First-principles data

- K2Na2OI2 (I4/mmm): HSE06@PBE calculated band gap 2.99 eV
- WSiAs (P4/nmm): PET-OMAD-S (machine-learned potential) VRH shear modulus G 75.28 GPa, Young's modulus (Voigt–Reuss–Hill average) 197.9 GPa, single-crystal elastic constant C11 212.4 GPa, single-crystal elastic constant C12 163.7 GPa, single-crystal elastic constant C13 133.4 GPa, single-crystal elastic constant C33 330.9 GPa